Calculated properties

| Crystal | Space group | System | Theory | Result |
|---|---|---|---|---|
| yttrium scandate (YScO3) | P63/mmc | (0001) biaxial strain, ε = +3% | DFT (LDA) | volume 13.3 Å³/atom |
| KLaHf2Se6 | P4/mmm | at p = 8 GPa | DFT (LDA) | computed band gap 0.00 eV |
| InGaNAs | P3m1 | - | DFT-PBE | computed band gap 0.00 eV |
| Sr2CoTeO6 | I4/m | - | PW91+U | magnetic moment 0.30 μB/atom |
| CrFeAs2 | P-3m1 | - | DFT-PBE | lattice constant a 3.643 Å; lattice constant c 5.234 Å; density 7.112 g/cm³; mean distance to the nearest neighbour 2.448 Å; shortest distance from As to its first shell of neighbours 2.416 Å; longest distance from As to its first shell of neighbours 2.542 Å |
| SnSi7C8 | P3m1 | - | GFN1-xTB (tight binding) | electron effective mass 0.85 m_e |
| β1-NiZn | P4/mmm | uniaxial [100] strain of +3% | DFT (LDA) | density of states within about 0.2 eV of the Fermi level 0.332 states/eV per atom |
| 3R-molybdenum disulfide | - | at p = 0.5 GPa | GW (G₀W₀@PBEsol) | computed smallest direct gap 2.290 eV |